| formula | symmetry | theory | result |
|---|---|---|---|
| intermetallic WRuCu<sub>2</sub> | No. 40 | PBEsol | shear modulus (Hill average) 82.45 GPa; Young's modulus (Hill average) 222.7 GPa; Poisson's ratio (Hill average) 0.351; longitudinal speed of sound in a polycrystal 5.218 km/s; transverse speed of sound in a polycrystal 2.502 km/s; elastic Debye temperature 356.4 K |
| Mg3ZnCl8 | C2 | PBEsol | shear modulus (Hill average) 2.57 GPa; Young's modulus (Hill average) 6.39 GPa; highest zone-centre vibration of the computed cell 373.1 cm⁻¹; energy of mixing from ZnCl2 and MgCl2 in the I-42d structure 0.480 meV/atom; Poisson's ratio (Hill average) 0.242; longitudinal speed of sound in a polycrystal 1.945 km/s |